{"compound": "CoPdNi₅", "space_group": "No. 160", "system": "(11-20) surface, 3.8 Å film", "method": "DFT-PBEsol", "surface energy γ [J m⁻²]": 2.45}
{"compound": "Co₃Si", "space_group": "No. 140", "system": "(101) surface, 4.0 Å film", "method": "DFT-PBEsol", "surface energy γ [J m⁻²]": 2.19}
{"compound": "Sc3Pt2In", "space_group": "P4/mmm", "system": "(101) surface, 12.6 Å film", "method": "DFT-PBEsol", "surface energy γ [J m⁻²]": 1.59}
{"compound": "Nb₃VGa₂C₂", "space_group": "No. 156", "system": "(11-20) surface, 6.1 Å film", "method": "DFT-HSE06", "remark": "doubtful: it includes the strain energy of another functional's geometry", "surface energy γ [J m⁻²]": 2.62}